Crystal & Case & Theory & Remark & Change in work function on coating (the step in the vacuum level, with no band bending) [eV] \\
\hline
β-Si3N4(0001) surface with 6.0 OH/nm² and 6.0 NH/nm² & ordered monolayer of the silanetriol C11H26O3Si (O-H* + R-Si(OH)3 → O-Si(OH)2R* + H2O, R = undecyl), molecules packed at 4 per nm², 2 to a cell & rev-vdW-DF2 & this kind of calculation missed its lab check; such changes were mostly too negative; the silanes aren't cross-linked & -1.65 \\